Computed values

Ti2B3O8 (space group C2, No. 5) was studied in r²SCAN+U, where its largest atom-resolved magnetic moment equals 0.63 μB and its saturation magnetisation μ_0M_s equals 0.00 T.

Within hybrid DFT (HSE06), BeSiP2 (space group P-4m2, No. 115) is found to have a calculated smallest direct gap of 1.71 eV.

Cd2Te3O8 (space group P1, No. 1) was studied in r²SCAN's bands fitted to HSE06's (with spin-orbit coupling), where its E_g of the adopted band structure in HSE06 with spin-orbit interaction equals 4.55 eV.

Tm6C2O2N (space group P-3m1, No. 164) was studied in DFT (r2SCAN), where its cell volume per atom equals 16 A^3/atom.

Ta5SiSb2 (space group I4/mcm) was studied in r²SCAN+rVV10, where its cell volume per atom equals 18 A^3/atom.

Be4TeO7 (space group F-43m) (temperature: 300) was studied in Boltzmann equation in PET-MAD, on a structure that the potential relaxed and DFT didn't, where its fractional contribution of the wave-like channel to κ_ph at T = 300 K from the BTE using a machine-learning potential (MLP) equals 0.99 %, its fraction of the scattering of heat-carrying phonons arising from four-phonon (4ph) processes at 300 K in a Boltzmann transport calculation with a machine learning interatomic potential (MLIP) equals 3.8 %, its mean free path above which phonons carry half of the heat at 300 K (Boltzmann transport, machine-learned potential) equals 135.0 nm, its BTE-calculated a-axis lattice thermal conductivity κ_L at T = 300 K using a machine learning potential (MLP) equals 67.04 W/m-K, its lattice contribution to the thermal conductivity along b at 300 K (Boltzmann transport, ML interatomic potential) equals 67.04 W/m-K and its phonon thermal conductivity along the c axis at 300 K from the BTE with an ML potential equals 67.04 W/m-K.

HfZrCN (space group R3m, No. 160) was studied in DFT (r2SCAN), where its theoretical density equals 9.97 g/cm3, its energy relative to competing phases equals 8 meV per atom, its atomisation energy per atom equals 7.68 eV per atom and its DOS(E_F) equals 0.23 per eV per atom.

When VO2 (P42/mnm) is measured, the formation enthalpy is -713 kJ/mol (tetragonal). rutile VO2 (space group P4_2/mnm, No. 136) was studied in SCAN, where its heat of formation equals -2.7 eV per atom.

Os2AlSi2 (space group I4/mmm) was studied in vdW-DF-cx (remark: the magnetic order is undecided), where its largest atom-resolved magnetic moment equals 0.30 μB, its saturation magnetisation μ_0M_s equals 0.13 T, its absolute spin polarisation at the Fermi level equals 36 % and its energy of the lowest non-ferromagnetic order relative to the ferromagnetic state equals 3 meV per magnetic atom.

Within Boltzmann equation in r²SCAN, Tl2AgAl3Si3O12 (space group Cc, No. 9) is found to have a relative coherence contribution to the lattice thermal conductivity at 300 K (BTE, r2SCAN) of 39.65 %, a lattice thermal conductivity anisotropy ratio κ_max/κ_min at 300 K (BTE, r2SCAN) of 1.11, a lattice thermal conductivity along the least conductive direction at 300 K (BTE, r2SCAN) of 1.17 W/m-K, a mean phonon Γ/ω (r2SCAN, 300 K) of 3.4 % and an orientation-averaged phonon thermal conductivity at 300 K from r²SCAN Boltzmann transport calculations of 1.21 W/m-K.

The (21-30) facet of Hf5Si3B (space group P6_3/mcm, No. 193) was studied in DFT-PBEsol, where its surface energy γ equals 2.3 J/m2.

K5O (space group Cmcm, No. 63) was studied in DFT (r2SCAN), where its theoretical density equals 1.14 g/cm3, its atomisation energy per atom equals 1.76 eV per atom and its DOS(E_F) equals 0.442 per eV per atom.

In the lab, SrF2 (phase not stated) shows a density of 4.319 g/cm³ (80 K). Within HSE06+D3, SrF2 (space group P6_3/mmc, No. 194) is found to have a calculated smallest direct gap of 6.87 eV, a theoretical density of 4.34 g/cm3 and an energy relative to competing phases of 316 meV per atom.

BSb3N (space group P321) was studied in DFT (r2SCAN), where its heat of formation equals -0.5 eV per atom.

Within DFT (r2SCAN), Ba4Pd3Si16As4 (space group P-43n, No. 218) is found to have a net spin moment of 0.0 μB per atom.

Cu15In4CrS20 (space group I-4, No. 82) was studied in r²SCAN+rVV10, where its largest atom-resolved magnetic moment equals 2.10 μB, its saturation magnetisation μ_0M_s equals 0.00 T, its absolute spin polarisation at the Fermi level equals 0.00 % and its energy of the lowest non-ferromagnetic order relative to the ferromagnetic state equals -8 meV per magnetic atom.

Be4NbVN6 (space group P1, No. 1) was studied in DFT (r2SCAN), where its theoretical density equals 4.06 g/cm3, its energy relative to competing phases equals 43 meV per atom and its atomisation energy per atom equals 5.67 eV per atom.

Within DFT (r2SCAN), RbTlAl2O4 (space group Pmn21) is found to have a heat of formation of -2.5 eV per atom.

Within DFT (r2SCAN), the (10-10) facet of Ti2W3Re2Os (space group R-3m, No. 166) is found to have a surface energy γ of 3.6 J/m2.

Within DFT (r2SCAN), the (10-11) facet of Ir4Ge3Sb6Te3 (space group R-3, No. 148) (remark: may be polar) is found to have a surface energy γ of 0.9 J/m2.

TmCuMgS3 (space group R3m, No. 160) was studied in r²SCAN+rVV10 (remark: 4f levels left out), where its calculated VBM–CBM gap equals 1.8 eV.

CsBa2Bi2O7 (space group I4/mmm, No. 139) was studied in DFT-PBEsol, where its theoretical density equals 7.52 g/cm3, its energy relative to competing phases equals 13 meV per atom and its DOS(E_F) equals 0.11 per eV per atom.

Within phonons at Γ and the response to a field (r²SCAN+rVV10), Bi2SeS2 (space group R3m, No. 160) is found to have a static dielectric constant used in AMSET of 55.1 and an effective polar optical phonon energy of 29 meV.

Within DFT (r2SCAN), the (321) facet of Nb12RhGe3 (space group Fm-3, No. 202) is found to have a surface energy γ of 2.3 J/m2.

Cs4BiFeO6 (space group Pmmn, No. 59) was studied in r²SCAN+U, where its G equals 18 GPa and its elastic modulus equals 47 GPa.

Within DFT (r2SCAN), V4P7 (space group P-4m2) is found to have a theoretical density of 4.66 g/cm3, an energy relative to competing phases of 196 meV per atom, an atomisation energy per atom of 4.36 eV per atom and a DOS(E_F) of 0.24 per eV per atom.

Ba2Ag7 (space group Cmcm, No. 63) was studied in r²SCAN+rVV10, where its heat of formation equals -0.1 eV per atom.

Within DFT (r2SCAN), the (20-1) facet of Ag5InSn (space group C2/c, No. 15) is found to have a surface energy γ of 0.8 J/m2.

CsAu2 (space group Pmma) was studied in r²SCAN+rVV10, where its calculated VBM–CBM gap equals 0.0 eV.

rock-salt RaSe was studied in hybrid DFT (HSE06), where its calculated VBM–CBM gap equals 3.1 eV.

Within DFT (r2SCAN), Pt3P3S3Cl (space group Cc) is found to have a calculated smallest direct gap of 2.18 eV.

Zr3GeO (space group Cmcm, No. 63) was studied in r²SCAN, from the optical spectrum, where its Drude plasma frequency equals 3.01 eV.